Calculated properties

interstitial H in amorphous In-Zn oxide (In:Zn = 1:1), 162-atom sample no. 4, Fermi level at the conduction band minimum, against ½H2 by HISS (remark: a learned potential made the glass; not checked against measurements; includes a lasting rearrangement of the glass) => defect formation energy at the lowest-energy site (q = -1, OH beside two trapped electrons) -0.44 eV
α-aluminum(III) oxide (R-3c), Fe_Al defect, neutral, 5 unpaired electrons, 1e20 defects/cm³, averaged over directions by r²SCAN + T-matrix and Boltzmann transport (remark: this method missed its lab check; leaves out scattering by the defect's spin or reorientation) => lattice thermal conductivity suppression (1 − κL/κL,0) at 300 K 12 %, thermal resistivity increment ΔW (300 K) 3.6 m K/kW